Fe3Co2 [R-3m] by DFT-r2SCAN → L* value 76, a* coordinate in CIELAB color space 3, colour coordinate b* -1, CIELAB chroma 3
AgBr2C4O2 [#14] by r2SCAN+rVV10 → hole density-of-states effective mass 4.1 m_e, 300 K effective density of valence-band states N_V 2.1e+20 per cm³, valence-band separation E_v1 − E_v2 0.00 eV
Cl4K2V [#139] by r2SCAN+U+rVV10 → shortest V–Cl distance 2.45 Å, shortest K–Cl distance 3.05 Å
Ag2Mg2Zr3 [#65] by DFT-r2SCAN → average Bader volume of Mg 13.5 Å³, average Bader volume of Zr 20.8 Å³, average Bader volume of Ag 30.3 Å³
C36 Fe2Zr [#194] by DFT-r2SCAN → Zr 4d contribution to N(E_F) in states per eV per Zr atom 0.57, Fe 3d contribution to N(E_F) in states per eV per Fe atom 0.44
Al5Co6Cr [#65] by DFT-r2SCAN → electric field gradient V_zz at Cr -0.44 ×10²¹ V/m², η_Q(Cr) 0.76, magnitude of the Cr quadrupole coupling constant 1.60 MHz, highest nuclear quadrupole resonance frequency of chromium 0.876 MHz
CoIr3 [#139] by DFT-r2SCAN → Co-site μ_spin magnitude (incl. SOC) 2.06 μ_B, net spin moment μ_S from a spin-orbit calculation 2.61 μB per formula unit
Cd3K2O4 [#15] by DFT-r2SCAN → calculated bandgap 1.24 eV